Simulation summary

tetragonal Sr5PbB2N4 in I4/mmm, No. 139 / r2SCAN+rVV10 / magnetic moment 0.00 Bohr magnetons per atom
cubic Y2NiIr(111) in Fm-3m, No. 225 / r2SCAN (remark: on (111), C next to Ni and Y, H to Ni) / CH4 dissociation barrier starting from the gas-phase molecule at the r2SCAN level 0.50 eV / Ea(CH4* dissociation, r2SCAN) 0.70 eV / r2SCAN transition-state energy for CH4 dissociation 0.50 eV
monoclinic Ba10Au3I17 in P21/m, No. 11 / r2SCAN+rVV10 (remark: with spin-orbit coupling) / energy relative to the most stable decomposition products 43 meV per atom
monoclinic HfMo6S14I4Br2Cl6 in C2/m, No. 12 / HSE06 / calculated Eg 2.31 eV
LaCd12Zn3NTe15 in R3m / HSEsol / mean atomic volume 31.8 Å³/atom
orthorhombic Cd8SnSi3O16 in C222, No. 21, wavelength: 365, thickness: 1000, diameter: 30, bias: 2, gap: HSE06, bands: semilocal / AMSET (on r2SCAN's bands) / electron drift mobility in the photodiode 63.7 cm²/(V s) / photodiode hole mobility μh 1.3 cm²/(V s)
monoclinic Ni34PdPt4AuSnGe38B in Cm, No. 8 / r2SCAN / D_calc 8.98 g/cm^3 / energy relative to the most stable decomposition products 34 meV per atom / energy of cohesion 4.57 eV per atom / Fermi-level density of states 0.29 per eV per atom
BiIrS in P213 / r2SCAN+rVV10 / calculated minimum direct energy gap 1.34 eV
monoclinic CsGa(SeO4)2(001) in C2/m, No. 12 / band alignment in G0W0 (on r2SCAN's bands) (remark: about 3.0 eV more on a face of like energy) / ionisation energy of the most stable surface (G₀W₀) 7.21 eV / electron affinity χ of the lowest-energy surface from G_0W_0 0.74 eV
half-Heusler ScPdSb in F-43m, elements: metals / r2SCAN (remark: another defect is cheaper) / lowest formation energy of an AB + BA antisite defect pair 5.82 eV
orthorhombic La3Si4 in Immm, No. 71 / r2SCAN / incompressibility 78 GPa
tetragonal Tl4UO5 in I4/m, No. 87, N dopant on an O site / r2SCAN, against HSE06's band edges / donor CTL below the CB minimum 1.91 eV / dopant acceptor ionisation energy from the valence-band edge 0.57 eV / depth ΔE of the deepest defect level from the closer of Ec and Ev 0.57 eV
tetragonal AuAlI4 in I-4, No. 82 / HSE06 / magnetic moment 0.00 Bohr magnetons per atom
monoclinic Ba2Y2Ni4Ir3H2 in C2/m, No. 12 / r2SCAN / D_calc 7.65 g/cm^3 / energy of cohesion 4.73 eV per atom / Fermi-level density of states 0.467 per eV per atom
AlTiSbO6 in Pnc2 / r2SCAN / mean atomic volume 10.1 Å³/atom
La2Mo3O12 in C2/c / r2SCAN / electronic dielectric permittivity εel (r2SCAN meta-GGA) 3.83
tetragonal Ta5Re2Pd in P4/mmm, No. 123 / r2SCAN / D_calc 17.27 g/cm^3 / energy relative to the most stable decomposition products 132 meV per atom / energy of cohesion 7.64 eV per atom / Fermi-level density of states 0.59 per eV per atom
Ta3Re2 in I4/mmm, (107) surface / r2SCAN / work function Φ 4.47 eV
orthorhombic Ca3Ga in Pnma, No. 62, interstitial O / r2SCAN (remark: in a cell of 16 atoms) / binding energy of a single interstitial O atom 5.98 eV / effective volume of one added oxygen atom -14.5 Å³
orthorhombic ThCo(010) in Cmcm, No. 63, without spin polarization / r2SCAN+rVV10 / surface energy σ 1.21 J m-2
cubic Os4TlSb12(110) in Im-3, No. 204 / r2SCAN / surface energy σ 0.87 J m-2
rhombohedral RbYSeS in R3m, No. 160 / the study of doping limits (r2SCAN, against HSE06's band edges) / p-type pinning energy relative to the VBM -0.14 eV / n-type pinning energy below the CBM -0.75 eV / larger of the n-type and p-type doping limits -0.14 eV
monoclinic Hg4(HF)(OH)4F4 in P21, No. 4 / r2SCAN+rVV10 / D_calc 7.35 g/cm^3 / energy relative to the most stable decomposition products 23 meV per atom / energy of cohesion 2.90 eV per atom
hexagonal W3TeS5 in P-62m, No. 189 / DD-RSH-CAM with spin-orbit coupling / offset of the lowest direct gap above the band gap calculated with DD-RSH-CAM 0.00 eV
luzonite Ga3AlAs4 in P-43m / HSE06 / calculated minimum direct energy gap 1.66 eV / calculated band gap with SOC 1.55 eV [expt.: Ga0.75Al0.25As (alloy, F-43m): band gap = 1.81 eV (film, 300 K, direct, reflectivity)]
monoclinic ThPaSe4 in P2/m, No. 10 / r2SCAN+D4 / ΔEf -1.75 eV per atom
triclinic LaBi15W8O48 in P1, No. 1 / HSE06 / calculated Eg 3.18 eV
triclinic Sc2Nb2F13 in P1, No. 1 / r2SCAN / D_calc 3.50 g/cm^3 / energy of cohesion 5.53 eV per atom
orthorhombic ScPtGa2(010) in Cmcm, No. 63 / r2SCAN / surface energy σ 1.41 J m-2
orthorhombic MgFe6Sn6 in Immm, No. 71 / r2SCAN / largest atomic magnetic moment 2.71 μ_B / net magnetization 0.00 T / magnitude of the spin polarization at the Fermi level 0.00 % / energy advantage of parallel spin alignment over the best alternative arrangement -24 meV per magnetic atom
monoclinic Ti6InGa2(10-1) in C2/m, No. 12 / r2SCAN / surface energy σ 1.72 J m-2
orthorhombic NaLiSn2N2 in Pmn21, No. 31 / r2SCAN+rVV10 / ΔEf -0.26 eV per atom